Calculations on a free-standing (111) film of 6 cation layers cut from polar orthorhombic (Pca21) ZrO2 (polar axis c, with 1 × (OH⁻ added on the positive face and H⁺ added on the negative face), doped with 1 Ge for Zr per 46 Å² cell, dopants in the outermost cation layer at the polarization's negative face) with r²SCAN+rVV10 (remark: not checked against measurements; includes a lasting rearrangement of the host; sensitive to the arrangement of H) yield a change on doping in the vacuum-level step (polarization's positive face minus polarization's negative face) of -0.21 eV.

Calculations on a vacuum-separated ZrO2 (001) slab containing 6 cation planes and constructed from the non-centrosymmetric orthorhombic structure (space group Pca2_1) (polar c direction, each 53 Å² 1×2 cell carrying 2 OH⁻ on its positive polar surface and as many H⁺ on its negative one, with 1 Ce in place of Zr in the outermost cation plane on the positive side) with PBEsol on r²SCAN+rVV10 geometries (remark: not checked against measurements; sensitive to the arrangement of H) yield a change on doping in the vacuum-level step (polarization's positive face minus polarization's negative face) of 0.01 eV.

With PBEsol on r²SCAN+rVV10 geometries, we obtain for a vacuum-separated ZrO2 (001) slab containing 6 cation planes and constructed from the non-centrosymmetric orthorhombic structure (space group Pca2_1) (c-axis polarization, 1×2 cell (53 Å²) containing 1 O vacancy and 1 Ca in place of Zr, the dopants in the outermost cation plane on the P− side, with 2 OH⁻ adsorbed on P+ and 2 H⁺ on P−) (remark: not checked against measurements; includes a lasting rearrangement of the host; sensitive to the arrangement of H) a change on doping in the vacuum-level step (polarization's positive face minus polarization's negative face) of -0.86 eV.

With LDA on r²SCAN+rVV10 geometries, we obtain for a vacuum-separated ZrO2 (111) slab containing 6 cation planes and constructed from the non-centrosymmetric orthorhombic structure (space group Pca2_1) (polar axis c, with 1 × (OH⁻ added on the positive face and H⁺ added on the negative face), doped with 1 Ti for Zr per 46 Å² cell, dopants in the outermost cation layer at the polarization's positive face) (remark: not checked against measurements; sensitive to the arrangement of H) a change on doping in the vacuum-level step (polarization's positive face minus polarization's negative face) of 0.11 eV.

With r²SCAN+rVV10, we obtain for a free-standing (010) film of 6 cation layers cut from polar orthorhombic (Pca21) HfO2 (polar axis c, 2×1 cell, bare, doped with 1 Al for Hf and 1 interstitial H per 53 Å² cell, dopants in the middle layers) (remark: not checked against measurements; its sign can depend on which middle layer the dopants took) a change on doping in the vacuum-level step (face with the higher vacuum level before doping minus face with the lower vacuum level before doping) of -0.55 eV.

Calculations on a vacuum-separated Hf0.5Zr0.5O2 (100) slab containing 6 cation planes and constructed from the non-centrosymmetric orthorhombic structure (space group Pca2_1) (c-axis polar, Hf and Zr planes alternating, 1×2 supercell, no adsorbates, 2 Dy replacing Hf plus 1 O vacancy per 51 Å² cell, dopants in the mid-film layers) with PBEsol on r²SCAN+rVV10 geometries (remark: not checked against measurements; the doped film is only metastable; includes a rearrangement of a face; its sign can depend on which middle layer the dopants took) yield a change on doping in the vacuum-level step (face with the higher vacuum level before doping minus face with the lower vacuum level before doping) of -0.38 eV.

With r²SCAN+rVV10, we obtain for a free-standing (001) film of 6 cation layers cut from polar orthorhombic (Pca21) ZrO2 (polar axis c, 1×2 cell, with 2 × (OH⁻ added on the positive face and H⁺ added on the negative face), doped with 1 Nb for Zr and 1 N for O per 53 Å² cell, dopants in the outermost cation layer at the polarization's positive face) (remark: not checked against measurements; includes a lasting rearrangement of the host; sensitive to the arrangement of H) a change on doping in the vacuum-level step (polarization's positive face minus polarization's negative face) of -0.17 eV.

With PBEsol on r²SCAN+rVV10 geometries, we obtain for a vacuum-separated ZrO2 (111) slab containing 6 cation planes and constructed from the non-centrosymmetric orthorhombic structure (space group Pca2_1) (P ∥ c, 1 × (OH⁻ at +P, H⁺ at −P), 2 La_Zr + 1 V_O per 46 Å² cell, dopants in the −P surface cation layer) (remark: not checked against measurements; includes a lasting rearrangement of the host; sensitive to the arrangement of H) a change on doping in the vacuum-level step (polarization's positive face minus polarization's negative face) of 0.58 eV.

With r²SCAN on r²SCAN+rVV10 geometries, we obtain for a vacuum-separated ZrO2 (111) slab containing 6 cation planes and constructed from the non-centrosymmetric orthorhombic structure (space group Pca2_1) (polar c direction, each 92 Å² 1×2 cell carrying 2 OH⁻ on its positive polar surface and as many H⁺ on its negative one, with 1 Si in place of Zr in the outermost cation plane on the positive side) (remark: not checked against measurements; includes a lasting rearrangement of the host; sensitive to the arrangement of H) a change on doping in the vacuum-level step (polarization's positive face minus polarization's negative face) of -0.19 eV.